Simulation summary

Compound	Symmetry	Case	measured	Method	Remark	Work function [eV]
CoN	F-43m	(110) surface, 6.0 Å film	-	PBE	-	5.05
(100)-oriented Cu2Sb-type AlGeMn surface	P4/nmm	5.8 Å film	-	LDA	-	4.55
(100)-oriented Ge<sub>2</sub>Si<sub>2</sub>TaTi surface	C2	8.5 Å film	-	PBEsol	-	4.32
(110)-oriented Fe<sub>2</sub>Ni surface	I4/mmm	5.3 Å film	-	PBE	-	4.47
Hf<sub>3</sub>S<sub>4</sub>Se<sub>2</sub>SnTe<sub>2</sub>	-	two-dimensional structure	-	PBEsol	doubtful	5.38
(100)-oriented Ge<sub>2</sub>Si<sub>4</sub>W<sub>3</sub> surface	Fmm2	4.6 Å film	-	PBE	-	4.74
(111)-oriented L12 Fe<sub>3</sub>Ga surface	Pm-3m	8.3 Å film	-	r2SCAN+rVV10	-	4.84
AuPt	-	(110)-oriented film, about 12 Å thick ({100} on the underlying cubic axes)	-	PW91	-	5.56
(001)-oriented epsilon-NTi<sub>2</sub> surface	-	4.5 Å film	-	r2SCAN	-	3.44
SnP	P-3m1	(11-20) surface, 6.2 Å film	-	LDA	-	4.60
(0001)-oriented Au<sub>3</sub>Mg<sub>2</sub> surface	P-3m1	16.8 Å film	-	LDA	-	3.70
(111)-oriented Au<sub>3</sub>Cu surface	Pm-3m	6.9 Å film	-	PBEsol	doubtful: the k-mesh, or the interpolation on it, may be too coarse	5.25
LaScGe	I4/mmm	(100) surface, 4.3 Å film	-	PBEsol	-	2.90
(110)-oriented InNaPbPt surface	F-43m	7.3 Å film	-	PBE	-	2.75
(001)-oriented C<sub>3</sub>Ti<sub>2</sub>V surface	Immm	9.0 Å film	-	r2SCAN	-	3.55
(001)-oriented Sb<sub>2</sub>Zn surface	Pa-3	9.8 Å film	-	r2SCAN+D4	-	4.17
S<sub>2</sub>Se<sub>2</sub>SnTi	P2/m	two-dimensional structure, 1 layer	-	r2SCAN+rVV10	-	6.12
CaGa<sub>2</sub>	-	(10-10)-oriented film, about 8 Å thick, with In for the outermost Ga	-	LDA	-	4.50
HfS<sub>2</sub>Se<sub>2</sub>Sn	-	Cl<sub>S</sub> defect in a sheet, 12.5% Cl	-	PBEsol	-	5.51
CoIr	-	(001)-oriented film, about 9 Å thick ({311} on the underlying cubic axes)	-	PBE	-	5.13
FeNiB2	Pmc21	(010) surface, 11.7 Å film	-	PBE	doubtful	5.13
(11-20)-oriented alpha-CoNaO<sub>2</sub> surface	-	4.4 Å film	-	PBE	-	3.49
(001)-oriented Cu<sub>3</sub>Ni<sub>2</sub> surface	C2/m	10.6 Å film	-	PW91	-	4.48
(0001)-oriented hexagonal close-packed Mn surface	-	4.0 Å film	Mn (bcc): work function = 4.1 eV	LDA	doubtful	4.99
AgCuAl2	P4mm	(110) surface, 7.9 Å film	-	PBEsol	-	4.40
Al5P3Sb2	I-4m2	(100) surface, 6.1 Å film	-	PBEsol	-	5.01
InSbSe<sub>2</sub>Te	-	Sn<sub>Sb</sub> defect in a sheet, 25% Sn	-	PBE+D3	doubtful	4.91
CoCu2	I4/mmm	(110) surface, 8.7 Å film	-	PBEsol	-	4.67
Ge5SiAsP5	-	S substituting for P (site 2 of 5) in a sheet, 6.67% S	-	r2SCAN	doubtful	4.14
(10-10)-oriented hcp Ir surface	P6<sub>3</sub>/mmc	7.1 Å film	Ir (phase not stated): work function = 5.4 eV (zero-temperature intercept of linear fit in T)	r2SCAN	-	5.41
MnCoPtNi	-	(110) film, about 8 Å thick (on the ordered crystal's own axes)	-	PBE	-	4.89
Ta4WC5	I4/m	(100) surface, 7.1 Å film	-	PBE	-	3.83